Ba3HgN2O (space group P4/mmm) / SevenNet-0 (machine-learned potential) / elastic stiffness constant C44 24.54 GPa / ν_VRH 0.294 / v_L (polycrystal) 3.636 km s⁻¹ / aggregate shear-wave velocity V_S 1.965 km s⁻¹ / θ_D from the mean sound velocity 224.7 K
SrCoCu2O4 (space group P4/mmm) / SevenNet-l3i5 (machine-learned potential) / elastic stiffness constant C44 18.48 GPa / highest phonon frequency at q = 0 for the cell used in the calculation 499.4 1/cm / ν_VRH 0.302 / v_L (polycrystal) 5.179 km s⁻¹ / aggregate shear-wave velocity V_S 2.758 km s⁻¹ / θ_D from the mean sound velocity 383.8 K
Mg2Pd3Sn (space group P-3m1) / PET-OMat-S (machine-learned potential) / elastic stiffness constant C44 26.83 GPa / ν_VRH 0.364 / v_L (polycrystal) 4.235 km s⁻¹ / aggregate shear-wave velocity V_S 1.957 km s⁻¹ / θ_D from the mean sound velocity 255.8 K
CsKRb2Ag4Te4 (space group I4mm) / MACE-MPA-0 (machine-learned potential) / elastic stiffness constant C44 7.70 GPa / ν_VRH 0.285 / v_L (polycrystal) 2.404 km s⁻¹ / aggregate shear-wave velocity V_S 1.319 km s⁻¹ / θ_D from the mean sound velocity 134.5 K
ScYN2 (space group P-3m1) / PET-OMAD-S (machine-learned potential) / elastic stiffness constant C44 142.1 GPa / ν_VRH 0.194 / v_L (polycrystal) 8.281 km s⁻¹ / aggregate shear-wave velocity V_S 5.103 km s⁻¹ / θ_D from the mean sound velocity 718.6 K
Fr2KH3 (space group I4/mmm) / PET-MAD-S 1.6 (machine-learned potential) / elastic stiffness constant C44 6.92 GPa / ν_VRH 0.269 / v_L (polycrystal) 2.260 km s⁻¹ / aggregate shear-wave velocity V_S 1.270 km s⁻¹ / θ_D from the mean sound velocity 134.7 K
CdHgZn4Se6 (space group P3m1) / Stillinger-Weber (force field) / elastic stiffness constant C44 21.68 GPa / ν_VRH 0.308 / v_L (polycrystal) 4.051 km s⁻¹ / aggregate shear-wave velocity V_S 2.132 km s⁻¹ / θ_D from the mean sound velocity 244.8 K
In2AlP2As (space group P-3m1) / PET-MAD-S 1.6 (machine-learned potential) / elastic stiffness constant C44 50.19 GPa / ν_VRH 0.274 / v_L (polycrystal) 5.038 km s⁻¹ / aggregate shear-wave velocity V_S 2.813 km s⁻¹ / θ_D from the mean sound velocity 344.6 K